| crystal | space group | functional | extraordinary minus ordinary refractive index |
|---|---|---|---|
| CaMo2O8Pb | I-4, No. 82 | PBEsol | -0.056 |
| AlIn3N4 | P-43m | N12 | 0.000 |